Computed values

ZnNi<sub>2</sub>O<sub>4</sub> spinel was studied in DFT (LDA), where its theoretical density equals 6.240 g/cm3, its nearest-neighbor distance averaged over all atoms equals 1.918 Å, its unit-cell parameter a equals 8.069 Å and its average distance between Zn and its 4 nearest neighbours equals 1.935 Å.

Within DFT (PBEsol), a neutral As vacancy in ZnSiAsSb (R3m) (28-atom cell) is found to have an electronic density of states near the Fermi level (within about 0.4 eV) of 0.159 states/eV per atom.